Simulation summary

## ScNi$_{4}$Au (space group F$\bar{4}$3m, no. 216)
DFT-PBEsol results
volume: 13 Å³/atom

## Zn$_{2}$VS$_{4}$ (space group I$\bar{4}$, no. 82)
optB88-vdW results
calculated band gap: 0.0 eV

## Ni$_{2}$SnTe$_{2}$, freestanding sheet, 2L, parallel orientation, Te eclipsing Te
DFT (LDA) results
density of states within about 0.2 eV of the Fermi level: 0.676 states/eV per atom
binding energy of the two layers: 0.236 J/m²

## NpO$_{2}$F$_{2}$ (neptunyl difluoride), freestanding sheet, 2L, parallel orientation, O eclipsing O
LDA+U results
remark: doubtful
work function: 7.7 eV